Relaxed structures from a DFT study of the etch step NF3(g) → F (on 1 Al) + NF2 (on 1 O), with the surface's O-Al and O-Al formed (NF3 breaking its N-F bond) on bare α-Al2O3(0001)

They can include metastable forms and reference structures, such as a clean host or a free molecule. Learned potentials proposed many of the starting structures, and made any amorphous part.

A slab (Al56F3NO84), relaxed in r2SCAN+rVV10 with the first 35 atoms held:
144
Lattice="12.5758 0 0 -6.2879 10.891 0 0 0 25" pbc="T T F"
Al 0.001 0 6
Al 8.085 1.556 6
Al 3.594 3.112 6
Al -0.897 4.668 6
Al 7.187 6.224 6
Al 2.696 7.78 6
Al -1.796 9.335 6
O 11.002 0.59 6.137
O 1.299 1.069 6.137
O 3.871 1.453 6.137
O 6.511 2.146 6.137
O 9.383 2.625 6.137
O -0.621 3.009 6.137
O 2.019 3.702 6.137
O 4.892 4.181 6.137
O 7.464 4.565 6.137
O -2.472 5.258 6.137
O 0.401 5.737 6.137
O 2.972 6.121 6.137
O 5.612 6.814 6.137
O -4.091 7.293 6.137
O -1.519 7.677 6.137
O 1.121 8.369 6.137
O 3.994 8.848 6.137
O 6.565 9.233 6.137
O -3.37 9.925 6.137
O -0.498 10.404 6.137
O 2.074 10.789 6.137
Al 5.391 1.038 7.002
Al 0.899 2.594 7.002
Al 8.984 4.149 7.002
Al 4.492 5.705 7.002
Al 0.001 7.261 7.002
Al -4.491 8.817 7.002
Al 3.594 10.373 7.002
Al 2.694 0.52 7.28
Al 10.781 2.076 7.287
Al 6.291 3.631 7.285
Al 1.795 5.189 7.285
Al -2.694 6.739 7.279
Al 5.388 8.299 7.281
Al 0.902 9.855 7.284
O 4.275 0.066 8.289
O 6.792 0.564 8.283
O 9.594 0.936 8.285
O -0.21 1.618 8.281
O 2.304 2.12 8.283
O 5.096 2.485 8.292
O 7.867 3.175 8.281
O 10.381 3.676 8.272
O 0.622 4.047 8.287
O 3.372 4.735 8.285
O 5.888 5.228 8.281
O 8.693 5.6 8.278
O -1.109 6.286 8.278
O 1.406 6.79 8.281
O 4.204 7.16 8.283
O 6.97 7.835 8.278
O -3.087 8.329 8.266
O -0.281 8.711 8.274
O 2.482 9.403 8.284
O 4.996 9.896 8.278
O -4.777 10.264 8.273
Al 8.086 1.564 9.182
Al 3.586 3.122 9.159
Al -0.899 4.667 9.169
Al 7.184 6.212 9.177
Al 2.697 7.787 9.181
Al -1.785 9.318 9.153
Al -6.287 10.888 9.169
Al 5.398 1.036 9.593
Al 0.889 2.607 9.622
Al 8.988 4.153 9.587
Al 4.488 5.721 9.59
Al 0.014 7.257 9.589
Al -4.505 8.786 9.562
Al 3.597 10.386 9.59
O -0.634 3.239 10.441
O -3.183 9.766 10.414
O 8.369 0.117 10.486
O 11.193 0.491 10.47
O 1.151 0.976 10.46
O 3.834 1.667 10.515
O 6.682 2.042 10.476
O 9.199 2.54 10.483
O 2.206 3.56 10.53
O 4.708 4.086 10.46
O 7.471 4.776 10.474
O -2.3 5.154 10.475
O 0.228 5.646 10.473
O 2.982 6.337 10.485
O 5.788 6.711 10.48
O 8.302 7.192 10.472
O -1.498 7.882 10.472
O 1.299 8.268 10.483
O 3.816 8.769 10.481
O 6.591 9.45 10.469
O -0.68 10.302 10.465
Al 2.706 0.403 11.289
Al 10.807 2.094 11.471
Al 6.298 3.641 11.468
Al 1.782 5.182 11.511
Al -2.69 6.741 11.472
Al 5.403 8.328 11.473
Al 0.902 9.87 11.485
Al 3.604 3.178 11.724
Al -0.878 4.671 11.74
Al -1.771 9.324 11.738
Al 0.024 0.068 11.762
Al 8.083 1.565 11.769
Al 7.192 6.237 11.759
Al 2.698 7.794 11.762
O -2.223 10.888 12.527
O 6.927 0.473 12.632
O 9.615 1.153 12.621
O -0.345 1.589 12.575
O 5.093 2.71 12.591
O 7.688 3.096 12.627
O -1.998 3.572 12.632
O 0.625 4.242 12.597
O 3.213 4.67 12.616
O 6.064 5.129 12.619
O 8.71 5.81 12.622
O -1.293 6.202 12.611
O 1.58 6.689 12.637
O 4.225 7.398 12.631
O 6.802 7.772 12.621
O -2.918 8.248 12.604
O -0.273 8.928 12.635
O 2.308 9.331 12.624
O 5.201 9.821 12.62
O -4.716 10.518 12.561
Al 8.999 4.154 12.792
Al 4.502 5.742 12.802
Al 0.003 7.266 12.799
Al -4.486 8.851 12.777
Al 3.618 10.389 12.786
Al 5.35 1.057 12.855
O 2.425 2.18 13.131
Al 0.572 2.752 13.457
N 3.195 1.828 14.186
F 2.41 0.941 14.941
F 3.194 2.962 15.045
F 0.326 2.82 15.087
